DFT results

Task: estimate the PET-MAD-S 1.6 (machine-learned potential) result for SrAg2Al (space group R-3m, No. 166).
Answer: elastic constant C44 17.76 GPa, Poisson's ratio (Hill average) 0.276, longitudinal speed of sound in a polycrystal 3.736 km/s, transverse speed of sound in a polycrystal 2.078 km/s and elastic Debye temperature 236.5 K